{"compound": "Ag2 Au2 O4 Pb1 Sn1", "space_group": "C2, no. 5", "method": "DD-r2SCANH", "theoretical minimum vertical band gap [eV]": 1.994}
{"compound": "Pb2 S2 Se1 Sn2 Te1", "space_group": "Pm, no. 6", "method": "DD-r2SCANH", "theoretical minimum vertical band gap [eV]": 1.301}
{"compound": "AlAs", "space_group": "P42/mnm", "method": "DFT-HSE06", "theoretical minimum vertical band gap [eV]": 2.317, "measured": "AlAs (F-43m): smallest direct gap = 3.02 eV (300 K)"}
{"compound": "33R-SiC", "system": "+3% equibiaxial strain in (0001)", "method": "PBEsol+D3(BJ)", "theoretical minimum vertical band gap [eV]": 2.909, "measured": "unstrained SiC (cubic, F-43m): smallest direct gap = 6.0 eV (300 K)"}
{"compound": "C1 Ge2 Si5", "space_group": "I-42m, no. 121", "system": "under +0.75% shear between [110] and [001]", "method": "GW (G0W0@HSE06)", "theoretical minimum vertical band gap [eV]": 1.000}
{"compound": "Ir1 P1 S1", "space_group": "P2₁3, no. 198", "system": "ε = +3.6% along [001], all other strain components zero", "method": "DFT-PBEsol", "theoretical minimum vertical band gap [eV]": 2.167}
{"compound": "LiZrIrSn", "space_group": "F-43m", "method": "DD-PBE0", "theoretical minimum vertical band gap [eV]": 2.267}
{"compound": "Cd2AlBiO6", "space_group": "R3", "method": "DFT-HSE06", "theoretical minimum vertical band gap [eV]": 2.033}
{"compound": "Bi1 Rh1 Se1", "space_group": "P2₁3, no. 198", "method": "GW (G0W0@r2SCAN)", "theoretical minimum vertical band gap [eV]": 1.175}
{"compound": "Ba3 O9 Ti1 Zr2", "space_group": "P-3m1, no. 164", "method": "revPBE0", "theoretical minimum vertical band gap [eV]": 5.094}
{"compound": "β-Si₃N₄", "space_group": "P6₃/m, no. 176", "system": "+0.5% equibiaxial strain in (0001)", "method": "DFT-HSE06", "theoretical minimum vertical band gap [eV]": 6.057, "measured": "unstrained Si3N4 (c (cubic), Fd-3m): band gap = 4.8 eV"}
{"compound": "Bi1 O1 S2 Sb1", "space_group": "P4/nmm, no. 129", "system": "+3% equibiaxial strain in (001)", "method": "rSCAN", "theoretical minimum vertical band gap [eV]": 0.464}